First-principles data

| Formula | Symmetry | Method | Remark | E_form [eV/atom] | lab value |
|---|---|---|---|---|---|
| Sr2ScNbO6 | P4/mbm, no. 127 | PBEsol | - | -3.17 | - |
| ZrTi2VC4 | C2/m | PET-MAD-S 1.6 (machine-learned potential) | - | -0.88 | - |
| Ce3FeSn | Pm-3m, no. 221 | PET-OMat-S (machine-learned potential) | - | -0.36 | - |
| BaYMn4P4 | P4/mmm, no. 123 | SevenNet-l3i5 (machine-learned potential) | - | -0.88 | - |
| sodium hydrosulfide | P4/nmm, no. 129 | LDA | - | -0.77 | NaHS (II, R-3m): formation enthalpy -56.5 kcal/mol |
| TiHfCN | R3m, no. 160 | PBEsol | - | -1.48 | - |
| GeZrO3 | Pm-3m, no. 221 | HSE06 | - | -2.08 | - |
| Fe4Ni2ZnGa | P-4m2, no. 115 | MS-B86bl | doubtful: it includes the strain energy of another functional's geometry | -0.15 | - |
| RhCo3Ag3Cu | P-4m2, no. 115 | r2SCAN | doubtful: it relaxed to a cell whose proportions differ from the given one's by over 8% | 0.30 | - |
| AgCd6Sn | P4/mmm, no. 123 | PET-MAD-S 1.6 (machine-learned potential) | - | 0.03 | - |
| Ni5AgIn9 | P31m | AM05 | doubtful: it includes the strain energy of another functional's geometry | -0.09 | - |
| Ta2WVS8 | Imm2, no. 44 | TM | doubtful: it includes the strain energy of another functional's geometry | -1.03 | - |